Formula  Space group  System  measured  Method  Remark  Result
rhombohedral AlGa  R-3m, no. 166  on the lattice of MgGa  -  r²SCAN  -  resistivity times mean free path, ρλ (in the basal plane) 6.542 10⁻¹⁶ Ω m²
rhombohedral Ga2SSe  R3m, no. 160  -  -  LDA  -  volume 22 Å³/atom
cubic GeSi7  P-43m, no. 215  +2.4% uniaxial strain along [111], other dimensions held  -  r²SCAN  -  mean distance to the nearest neighbour 2.374 Å; shortest distance from Si to its first shell of neighbours 2.370 Å; longest distance from Si to its first shell of neighbours 2.429 Å
tetragonal LaNRu2Si2  I4/mmm, no. 139  -3% uniaxial strain along [110]  -  r²SCAN  -  volume 16 Å³/atom
orthorhombic Ta3V  Cmcm, no. 63  -  -  AM05  -  density of states within about 0.2 eV of the Fermi level 1.436 states/eV per atom
tetragonal CdCs2H4  I4/mmm, no. 139  -  -  GGA-PBEsol  -  hole mass (harmonic mean over directions) 1.180 m_e; shear modulus (Hill average) 10.48 GPa; Young's modulus (Hill average) 26.03 GPa; elastic constant C11 35.47 GPa; elastic constant C12 12.91 GPa
rhombohedral F6PbSr  R-3, no. 148  -  -  r²SCAN  -  elastic constant C11 10.47 GPa; elastic constant C12 -7.67 GPa; elastic constant C13 5.63 GPa; elastic constant C33 22.83 GPa; elastic constant C44 16.70 GPa
orthorhombic CdS6Zn5  Pmm2, no. 25  -  -  GGA-PBEsol  -  lowest optical phonon at the zone centre (negative if imaginary) 48.45 cm⁻¹; mean lattice thermal conductivity at 300 K 15.16 W/(m K); mean lattice thermal conductivity at 300 K with a single isotope of each element 16.20 W/(m K)
cubic Au3Se4V  P-43m, no. 215  +0.75% biaxial strain in the (110) plane  -  HSE  -  volume 28 Å³/atom
triclinic Ge2Se5Sn2Te3  P1, no. 1  -  -  HSE  doubtful: it includes the strain energy of another functional's geometry  energy of mixing from SnGeSe4 and SnGeTe4 in the P-42c structure 5.530 meV/atom
rhombohedral CdMg2S5Zn2  R3m, no. 160  -  -  r²SCAN  without LO-TO splitting  highest zone-center phonon 407 cm-1
BaLaO2Cl  P4mm  -  -  GGA-PBEsol  -  volume 25 Å³/atom
monoclinic AlGa3N4  Cm, no. 8  -  -  r²SCAN  -  mean distance from Al to its 4 nearest neighbours 1.900 Å; mean distance from Ga to its 4 nearest neighbours 1.948 Å
hexagonal Al3LaPt2  P6/mmm, no. 191  -  -  PET-OMAD-S (machine-learned potential)  -  elastic constant C44 53.50 GPa; Poisson's ratio (Hill average) 0.299; longitudinal speed of sound in a polycrystal 4.519 km/s; transverse speed of sound in a polycrystal 2.421 km/s; elastic Debye temperature 305.5 K
rhombohedral Cd4S7Zn3  R3m, no. 160  -  -  revPBE0+SOC  -  computed smallest direct gap 3.074 eV
LaAuZn2  R3m  -  -  HSE12s  -  computed band gap 0.0 eV
AgAu3TeSe  Cm  -  -  r²SCAN+rVV10  doubtful: it includes the strain energy of another functional's geometry  energy of mixing from Ag4TeSe and Au4TeSe in the P4mm structure -20.20 meV/atom
orthorhombic Hf2NZr  Cmmm, no. 65  -  -  HISS  -  density of states within about 0.2 eV of the Fermi level 0.318 states/eV per atom; mean Fermi velocity 5.160 10⁵ m/s
rhombohedral F6FrRu  R-3, no. 148  -  -  HISS  -  bulk modulus 6 GPa
orthorhombic Ca2F6Hg  Immm, no. 71  -  -  PET-MAD-S 1.6 (machine-learned potential)  -  volume 14 Å³/atom
orthorhombic Al3As2InP2  Cmm2, no. 35  -  -  r²SCANh  -  computed band gap 2.1 eV
tetragonal AgAuGe2Sr  I-4m2, no. 119  -  -  r²SCAN  without LO-TO splitting  highest zone-center phonon 217 cm-1
HgGaSTe  P-3m1  -  -  rVV10  -  formation energy -0.3 eV/atom
orthorhombic InLa2Si  Amm2, no. 38  -  -  HSE  doubtful: it includes the strain energy of another functional's geometry  formation energy -0.7 eV/atom
hexagonal BeO  P6_3/m, no. 176  at 6 GPa  BeO (wurtzite, P63mc) at ambient pressure: density 3.01 g/cm³ (X-ray density)  r²SCAN  -  lattice constant a 6.323 Å; lattice constant c 2.725 Å; density 2.641 g/cm³; mean distance to the nearest neighbour 1.559 Å; shortest distance from O to its first shell of neighbours 1.559 Å; longest distance from O to its first shell of neighbours 1.724 Å
tetragonal GaRu2Sc3  P4/mmm, no. 123  -  -  PBEsol+DMFT  -  largest lasting moment of a d shell in the paramagnet 0.037 μB; largest instantaneous moment of a d shell 1.437 μB; mass enhancement of the quasiparticles 1.051
orthorhombic BaBrTe  Immm, no. 71  -  -  r²SCAN  doubtful  electron effective mass 0.23 m_e
cubic AlF6Y  Fm-3m, no. 225  -  -  r²SCAN+rVV10  doubtful  hole mass (harmonic mean over directions) 3.834 m_e
PdInAgCu  P4mm  on the lattice of PdAuAgCu  -  r²SCAN  -  mean distance to the nearest neighbour 2.645 Å; mean distance from the In site to its 12 nearest neighbours 2.847 Å
La3CAs  Pm-3m  -  -  GGA-PBEsol  -  lowest optical phonon at the zone centre (negative if imaginary) 68.05 cm⁻¹
orthorhombic H3ISi  Pmn2_1, no. 31  -  -  CHGNet 0.3.0+D3(BJ) (machine-learned potential)  without LO-TO splitting  highest zone-center phonon 2404 cm-1
trigonal AlAsP2Sb2  P-3m1, no. 164  -  -  GGA-PBEsol  -  elastic constant C44 61.29 GPa; Drude plasma energy (mean over directions) 6.038 eV; Drude plasma energy (in the basal plane) 5.947 eV; Drude plasma energy (along c) 6.218 eV; resistivity times mean free path, ρλ (mean over directions) 12.81 10⁻¹⁶ Ω m²; resistivity times mean free path, ρλ (in the basal plane) 13.15 10⁻¹⁶ Ω m²